DFT results

Task: estimate the rev-vdW-DF2 result for Cu(Me-amd) adsorbed on Cu(111) (Me-amd: N,N'-dimethylacetamidinate).
Answer: nearest-neighbour distance from adsorbate Cu to surface Cu 2.33 Å, nearest surface Cu distance from adsorbate N 2.01 Å, intra-adsorbate Cu–N bond length 2.03 Å, length of the longest C-N bond within the adsorbed species 1.48 Å and C–C bond length in the adsorbate 1.51 Å

Q: What does rev-vdW-DF2 give for Cu(CH3CH(CH2)NC(CH3)NCH(CH3)CH3) adsorbed on Al-terminated θ-CuAl2(001)?
A: The nearest-neighbour distance from adsorbate Cu to surface Cu is 2.32 Å, the nearest surface Al distance from adsorbate Cu is 2.54 Å, the nearest surface Al distance from adsorbate C is 2.03 Å, the nearest surface Al distance from adsorbate N is 1.96 Å, the d_max(C-C) within the adsorbate is 1.53 Å and the length of the longest C-N bond within the adsorbed species is 1.49 Å.